DFT results

Q: What does HSE06 on r2SCAN+rVV10 geometries give for ZrO₂ in the polar orthorhombic Pca2_1 structure with Al replacing 6.25% and Ga replacing 6.25% of the cations, charge-balanced by vacancies on 3.12% of the O sites (stress-free, one quasi-random Zr28Al2Ga2O62 cell, uniform polarization reversal through the tetragonal structure) (remark: not checked against measurements; the polar phase is strongly distorted; the tetragonal structure is distorted; the reversed state isn't stable)?
A: The energy barrier to attain the tetragonal phase is 5.9 meV per formula unit.

Q: What does binary-encounter-Bethe (BEB) theory on Hartree-Fock orbitals with an ωB97M-V threshold give for gaseous Si(nPr) (name: propylsilicon) (remark: not checked against measurements)?
A: The peak electron-impact TICS is 12.3 Å² and the incident electron energy at maximum ionization cross section is 64 eV.